Computed values

Mg2Ni2Ta2O9 (magnesium nickel tantalum oxide) in #165 was studied in r²SCAN+U, where its theoretical density equals 6.97 g/cm³ and its energy relative to competing phases equals 20 meV per atom. chalcopyrite GaAlAs2 was studied in HSE06 with spin-orbit coupling where it matters, averaged at 300 K, over all directions, where its direction-averaged hole mass from HSE06 equals 0.47 m_e. The (210) surface of Ba2PdGeO6 in #225 was studied in r²SCAN+rVV10, where its surface energy γ equals 1.20 J/m^2. Within r²SCAN+U, Be2NiAl2GeO8 in #14 is found to have a modulus of rigidity (G) of 138 GPa and a Young's modulus E of 345 GPa.